r2SCAN predicts that the (11-20) facet of rhombohedral CrB2 (space group R-3m) has a work function of 3.24 eV. As measured, CrB2 (P6/mmm) has a work function of 3.18 eV (extrapolated to 0 K from linear high-temperature dependence). r2SCAN gives the (311) surface of Ti3Ni20B6 (space group Fm-3m) (no spin) a work function of 4.83 eV. r2SCAN+rVV10 predicts that the (0001) facet of rhombohedral ThCo (space group R-3m) has a work function of 3.38 eV. r2SCAN gives the (001) facet of tetragonal FeCr3N2 (space group P4/nmm) a work function of 3.35 eV. r2SCAN+rVV10 predicts that the (01-12) facet of trigonal La2RuIr5 (space group P-3m1) has a work function of 3.70 eV. r2SCAN gives the (10-10) facet of trigonal MnCoSb2 (space group P-3m1) a work function of 4.72 eV. r2SCAN predicts that the (011) facet of orthorhombic Y2AlSi2 (space group Immm) has a work function of 4.33 eV. r2SCAN predicts that the (110) facet of cubic Ni7Ga (space group Fm-3m) has a work function of 4.46 eV.